Q: What does HSE give for B on Se's site in free-standing monolayer 1T-PtSe2 (remark: such values missed their lab check)?
A: The transition level above valence band (+1/0) is 0.16 eV, the transition level below conduction band (+1/0) is 1.82 eV, the transition level relative to the vacuum level (+1/0) is -5.98 eV, the transition level above valence band (0/-1) is 0.89 eV, the transition level below conduction band (0/-1) is 1.09 eV and the transition level relative to the vacuum level (0/-1) is -5.25 eV.

Task: estimate the DD-RSH-CAM result for phosphorus replacing oxygen in cubic perovskite SrTiO3 (remark: this method missed its lab check).
Answer: transition level above valence band (+3/-1) 3.28 eV and transition level below conduction band (+3/-1) 0.99 eV

Task: estimate the DD-RSH-CAM result for phosphorus replacing sulfur in greenockite (CdS) (remark: this method missed its lab check).
Answer: transition level above valence band (+3/+1) 0.85 eV and transition level below conduction band (+3/+1) 1.96 eV

Q: What does HSE give for a phosphorus interstitial in monoclinic ZrO2 (P21/c, #14) (remark: a lower state may be missing; the host's gap may be too narrow; this method missed its lab check)?
A: The transition level above valence band (+3/+1) is 3.23 eV, the transition level below conduction band (+3/+1) is 2.04 eV, the transition level above valence band (+1/-1) is 4.15 eV, the transition level below conduction band (+1/-1) is 1.11 eV, the transition level above valence band (-1/-3) is 4.38 eV and the transition level below conduction band (-1/-3) is 0.88 eV.

Q: What does r2SCAN+rVV10 with HSE06 band edges give for sodium replacing boron in h-BN (remark: the host's gap may be too narrow)?
A: The transition level above valence band (0/-1) is 2.78 eV, the transition level below conduction band (0/-1) is 2.73 eV, the transition level above valence band (-1/-2) is 3.69 eV and the transition level below conduction band (-1/-2) is 1.83 eV.

Task: estimate the r2SCAN+rVV10 result for free-standing Janus WSSe ML (2H) containing F at one Se site (remark: such values missed their lab check).
Answer: transition level above valence band (+1/0) 0.86 eV, transition level below conduction band (+1/0) 0.99 eV, transition level relative to the vacuum level (+1/0) -4.81 eV, transition level above valence band (0/-1) 1.86 eV, transition level below conduction band (0/-1) -0.01 eV and transition level relative to the vacuum level (0/-1) -3.81 eV

Q: What does DD-r2SCAN give for hafnium replacing silicon in beta-Si3N4 (P63/m, #176) (net spin moment: 0 μB for charge 0, 1 μB for charge -1)?
A: The transition level above valence band (0/-1) is 5.29 eV and the transition level below conduction band (0/-1) is 1.66 eV.

Task: estimate the DD-RSH-CAM result for gadolinium replacing yttrium in rhombohedral YOF (R-3m, #166) (remark: a charge may not be stable; the carriers may be the host's own; the host's gap may be too wide; 4f levels left out).
Answer: transition level above valence band (-1/-2) 7.63 eV and transition level below conduction band (-1/-2) 0.90 eV

Q: What does DD-r2SCAN give for interstitial C in wurtzite AlN (P63mc) (net spin 1 μB at charge -1 and 0 μB at charge -2, in a metastable form at charge -2)?
A: The transition level above valence band (-1/-2) is 5.24 eV and the transition level below conduction band (-1/-2) is 1.40 eV.

Q: What does G0W0 from r2SCAN + r2SCAN relaxation energies give for W on Hf's site in HfZrO4 (P21) (an ordered alloy) (remark: spin-orbit coupling matters here, and is left out; less sure for a partly filled d or f shell; the host's gap may be too narrow; not converged with the cell's size; not checked against measurements)?
A: The transition level above valence band (+2/+1) is 3.09 eV.

Task: estimate the HSE result for substitutional silver in Ge (net spin moment: 1 μB for charge 0, 2 μB for charge -1) (remark: the spin is unsure).
Answer: transition level above valence band (0/-1) 0.25 eV and transition level below conduction band (0/-1) 0.54 eV
In the lab, Ge (Fd-3m) shows a defect level above the valence band of 0.5 eV (for Ag, acceptor) and a defect level below the conduction band of 0.09 eV (for Ag, acceptor).

Task: estimate the r2SCAN+rVV10 result for substitutional Hf on the W site in freestanding 2H-WSe2 monolayer (remark: such values missed their lab check).
Answer: transition level above valence band (+1/0) -0.18 eV, transition level below conduction band (+1/0) 1.88 eV, transition level relative to the vacuum level (+1/0) -5.52 eV, transition level above valence band (0/-1) 0.60 eV, transition level below conduction band (0/-1) 1.10 eV and transition level relative to the vacuum level (0/-1) -4.75 eV

Task: estimate the r²SCAN result for mercury replacing silicon in alpha-quartz SiO2 (spin-polarized, total moment 0 μB at charge state 0 and 1 μB at charge state -1, not the lowest-energy structure but a metastable one at charge state -1) (remark: this method missed its lab check).
Answer: transition level above valence band (0/-1) 1.88 eV and transition level below conduction band (0/-1) 4.73 eV

Q: What does HSE give for N on O's site in Cu2O (Pn-3m) (in its lowest form at each charge) (remark: not checked against measurements)?
A: The transition level above valence band (0/-1) is 0.63 eV, the pressure coefficient of the transition level's height above the valence band (0/-1) is -6 meV/GPa and the pressure coefficient of the transition level's depth below the conduction band (0/-1) is 30 meV/GPa.

Q: What does r2SCAN+rVV10 on r2SCAN geometries give for an extra Zn atom in organosilicate glass (SiCOH) with one methyl group to each Si (mean over cells' lowest sites) (remark: not checked against measurements; the glass is a bond-switching model)?
A: The transition level above valence band (+2/+1) is 1.84 eV and the transition level above valence band (+1/0) is 1.84 eV.

Task: estimate the r²SCAN result for rhenium replacing gallium in InGaZnO4 (P2/m, #10) (cation-ordered structure, total magnetic moment 2 μB for q = +2 and 3 μB for q = +1) (remark: one charge would lose its carrier to a band; this method missed its lab check).
Answer: transition level above valence band (+2/+1) 1.95 eV and transition level below conduction band (+2/+1) -0.16 eV

Task: estimate the HSE result for Si on Hf's site next to interstitial Cu in monoclinic HfO2 (P21/c) (in its lowest form at each charge) (remark: not checked against measurements).
Answer: transition level above valence band (+3/+2) 0.66 eV, pressure coefficient of the transition level's height above the valence band (+3/+2) -16 meV/GPa and pressure coefficient of the transition level's depth below the conduction band (+3/+2) 17 meV/GPa

Q: What does HISS give for antimony replacing aluminum in alpha-Al2O3 (R-3c, #167) (net spin moment: 0 μB for charge 0, 1 μB for charge -1) (remark: this method missed its lab check)?
A: The transition level above valence band (0/-1) is 7.45 eV and the transition level below conduction band (0/-1) is 1.99 eV.

Task: estimate the r2SCAN+rVV10 with HSE06 band edges + a hydrogenic model with r2SCAN's band mass result for Si on In's site in zinc-blende InP (F-43m) (remark: this method missed its lab check).
Answer: transition level above valence band (+1/0) 1.41 eV and transition level below conduction band (+1/0) 0.01 eV
Experiment gives InP (F-43m) a defect level below the conduction band of 7 meV (for Si, donor).

Task: estimate the dielectric-dependent range-separated hybrid r2SCAN result for substitutional Ge on the Te site in freestanding 2H-MoTe2 monolayer (remark: the defect holds the carrier little better than the perfect sheet does; such values missed their lab check).
Answer: transition level above valence band (-1/-2) 2.04 eV, transition level below conduction band (-1/-2) -0.13 eV and transition level relative to the vacuum level (-1/-2) -3.36 eV

Task: estimate the HSE result for Ge on Se's site in free-standing monolayer 2H-MoSe2 (remark: such values missed their lab check).
Answer: transition level above valence band (+1/0) -0.12 eV, transition level below conduction band (+1/0) 2.09 eV, transition level relative to the vacuum level (+1/0) -5.84 eV, transition level above valence band (0/-1) 1.00 eV, transition level below conduction band (0/-1) 0.97 eV and transition level relative to the vacuum level (0/-1) -4.72 eV

Task: estimate the DD-r2SCAN result for the tin–vacancy pair in Si (ground-state structure at each charge state q) (remark: the spin is unsure).
Answer: transition level above valence band (0/-1) 0.69 eV, pressure coefficient of the transition level's height above the valence band (0/-1) -4 meV/GPa and pressure coefficient of the transition level's depth below the conduction band (0/-1) -13 meV/GPa

Task: estimate the HISS result for copper replacing indium in bixbyite In2O3 (In sublattice position coordinated by 6 O atoms, mean separation 2.19 Å, total spin magnetization 2 μB (charge state 0), 1 μB (charge state -1), metastable state of the 0 defect) (remark: this method missed its lab check).
Answer: transition level above valence band (0/-1) 1.43 eV and transition level below conduction band (0/-1) 2.11 eV

Q: What does DD-RSH-CAM give for antimony replacing yttrium in YAG (Y3Al5O12) (remark: the host's gap may be too wide)?
A: The transition level above valence band (+2/0) is 3.51 eV and the transition level below conduction band (+2/0) is 4.57 eV.

Q: What does HSE give for antimony replacing magnesium in MgO (remark: the host's gap may be too narrow)?
A: The transition level above valence band (+3/+1) is 3.07 eV and the transition level below conduction band (+3/+1) is 3.46 eV.

Q: What does DD-RSH-CAM give for tantalum replacing zinc in ZnSe (remark: spin-orbit coupling matters here, and is left out; less sure for a partly filled d or f shell)?
A: The transition level above valence band (+3/+2) is 0.58 eV, the transition level below conduction band (+3/+2) is 2.50 eV, the transition level above valence band (+2/+1) is 1.08 eV, the transition level below conduction band (+2/+1) is 2.00 eV, the transition level above valence band (+1/0) is 2.76 eV and the transition level below conduction band (+1/0) is 0.32 eV.

Task: estimate the G0W0 from r2SCAN + r2SCAN relaxation energies result for a tungsten interstitial in trigonal LiNbO3 (remark: a lower state may be missing; spin-orbit coupling matters here, and is left out; less sure for a partly filled d or f shell; the host's gap is unsure; the guest may have taken a host atom's site; not converged with the cell's size; not checked against measurements).
Answer: transition level above valence band (+2/0) 4.17 eV

Task: estimate the r2SCAN with HSE06 band edges result for Mo on Sc's site in cubic Sc2O3 (Ia-3) (on the 8a site with 6 O neighbours at a mean 2.12 Å) (remark: less sure for a partly filled d or f shell; the host's gap may be too narrow).
Answer: transition level above valence band (0/-1) 5.26 eV and transition level below conduction band (0/-1) 0.43 eV

Task: estimate the dielectric-dependent range-separated hybrid r2SCAN result for sulfur vacancy in free-standing single-layer 1T-PtS2 (remark: the defect holds the carrier little better than the perfect sheet does; such values missed their lab check).
Answer: transition level above valence band (-1/-2) 3.31 eV, transition level below conduction band (-1/-2) -0.15 eV and transition level relative to the vacuum level (-1/-2) -3.95 eV

Task: estimate the HSE result for N on O's site in amorphous In-Ga-Zn oxide (In:Ga:Zn = 3:1:2) (at an O site originally bonded to In at 2.10 Å, In at 2.18 Å, In at 2.21 Å, In at 2.27 Å) (remark: a learned potential made the glass; not checked against measurements, and a related check on crystals missed; one site in one model; includes a lasting rearrangement of the glass).
Answer: transition level above valence band (+1/-1) 1.57 eV

Q: What does r²SCAN give for a complex of a hydrogen interstitial and an oxygen vacancy in ZnO (spin-polarized, total moment 0 μB at charge state +3 and 1 μB at charge state +2, not the lowest-energy structure but a metastable one at charge state +2) (remark: one charge is never the lowest (negative U); the pair isn't bound at some charges; this method missed its lab check)?
A: The transition level above valence band (+3/+2) is 0.89 eV and the transition level below conduction band (+3/+2) is 0.37 eV.

Q: What does HSE give for a vacancy of S beside a vacancy of S across the layer in free-standing monolayer SnS (puckered) (remark: an unsure charge correction; such values missed their lab check)?
A: The transition level above valence band (+2/+1) is 0.61 eV, the transition level below conduction band (+2/+1) is 1.62 eV, the transition level relative to the vacuum level (+2/+1) is -4.60 eV, the transition level above valence band (-1/-2) is 1.78 eV, the transition level below conduction band (-1/-2) is 0.45 eV and the transition level relative to the vacuum level (-1/-2) is -3.43 eV.